Calculated properties

* PtBaP in P2₁/c, no. 14: r2SCAN+rVV10 states at the Fermi level per eV per atom of its element (Ba 5d) 0.034, states at the Fermi level per eV per atom of its element (Pt 5d) 0.025, states at the Fermi level per eV per atom of its element (P 3p) 0.036
* Sn₄HfSc in Amm2, no. 38: r2SCAN meta-GGA electrons per atom (filled shells, Sn 5p) 2.7, band centre from the Fermi level (filled shells, Sn 5p) -3.32 eV
* MnNiAc₂O₆ in C2/m, no. 12: r2SCAN+U other spins edge below the valence band top 0.60 eV, other spins edge above the conduction band bottom 1.32 eV
* FeGdNaH₆ in F4̄3m, no. 216: r2SCAN shifted to the HSE06 gap onset of direct absorption at 10 per μm 4.48 eV, direct absorption at 589 nm 0.00 per μm, efficiency of an ideal solar cell 0.5 μm thick by direct absorption 0.1 %
* Pd₅RhMg₆ in Cmmm, no. 65: r2SCAN meta-GGA formation energy -0.7 eV/atom
* Pd₄RhCa₅ in P4/mmm, no. 123: r2SCAN meta-GGA interband ε2 (0.5 eV) 49, interband ε2 (0.75 eV) 48, interband ε2 (1 eV) 43, interband ε2 (1.25 eV) 28, interband ε2 (1.5 eV) 16, interband ε2 (2 eV) 9.1
* MnH₆S₄O₁₆ in P2₁/c, no. 14: r2SCAN+U+rVV10 elastic constant (C11) 38.5 GPa, elastic constant (C12) 26.3 GPa, elastic constant (C13) 9.9 GPa, elastic constant (C22) 64.4 GPa, elastic constant (C23) 10.5 GPa, elastic constant (C33) 24.3 GPa
* ZnBa₂P₂ in Ibam, no. 72: r2SCAN+rVV10 electron density of states mass 0.55 m_e, effective density of conduction states at 300 K 1e+19 per cm³, distance to the next conduction band 0.11 eV, hole mass 0.55 m_e, hole density of states mass 2.8 m_e, effective density of valence states at 300 K 1.2e+20 per cm³